Calculated properties

tetragonal (P42/nmc) Hf0.5Zr0.5O2 with Y on 3.12% of the cation sites and F on 1.56% of the anion sites, stress-free, one quasi-random Zr16Hf15YO63F cell by r2SCAN+rVV10 => effective coordination number (ECN) of O 3.3, average length of bonds to O 2.149 Å, effective coordination number (ECN) of F 3.3, average length of bonds to F 2.260 Å
rock salt Zn0.67Mg0.33O with Al on 8.33% of the cation sites and compensating vacancies on 4.17% of the cation sites, stress-free, one quasi-random Zn26Mg16Al4O48 cell by r2SCAN+rVV10 => effective coordination number (ECN) of O 5.5, average length of bonds to O 2.085 Å
Ba,Mo co-doped antipolar orthorhombic Pbca HfO$_{2}$ with 3.12% Ba and 3.12% Mo on the cation sites, relaxed lattice parameters and positions (zero stress), one Hf$_{30}$BaMoO$_{64}$ SQS, no configurational averaging by r2SCAN+rVV10 => effective coordination number (ECN) of O 3.3, average length of bonds to O 2.124 Å
polar orthorhombic (Pca21) ZrO2 with Si on 3.12% of the cation sites and Sn on 3.12% of the cation sites, stress-free, one quasi-random Zr30SiSnO64 cell by r2SCAN+rVV10 => effective coordination number (ECN) of O 3.2, average length of bonds to O 2.114 Å